compound  space group  case  functional  remark  substitutional energy [eV]
In3AlSb4  R3m  Si substituting for Sb (site 4 of 4), 1 in 16  MACE-MPA-0 (machine-learned potential)  -  0.97
Ga₂Se₂Te  I4₁md, no. 109  Pd_{Ga}, on 1 of 12 sublattice sites  DFT-HSE06  -  2.36
KHgC₂N₂I  Cmcm, no. 63  In_{Hg}, on 1 of 6 sublattice sites  r2SCAN+D4+SOC  doubtful: it includes the strain energy of another functional's geometry  0.89
ZrTe₃  P2₁/m, no. 11  P_{Te} (site 3 of 3), on 1 of 24 sublattice sites  r2SCAN+D3(BJ)  -  1.63
Zr2PdNi3Al2  P3m1  Ge substituting for Al (next to 3 Ni and 3 Pd), 1 in 8  DFT-PBEsol  -  -0.05
TaSi2  P3212  Ti substituting for Si, 1 in 18  SevenNet-0 (machine-learned potential)  -  0.04
BaNb₇O₉  P4/mmm, no. 123  Bi_{Nb} (site 3 of 3), on 1 of 14 sublattice sites  DFT (LDA)  doubtful: it includes the strain energy of another functional's geometry  5.10
Sr₂PbSnO₆  P2₁/c, no. 14  Sb_{Pb}, on 1 of 4 sublattice sites  DFT-HSE06  doubtful: it includes the strain energy of another functional's geometry  -2.00